Compound; Symmetry; Method; Remark; Mixing energy relative to Au2CdSiSe4 and Au2ZnSiSe4 in the Pmn21 structure [meV per atom]
Au4ZnCdSi2Se8; Pm, no. 6; vdW-DF-cx; doubtful: it includes the strain energy of another functional's geometry; 1.696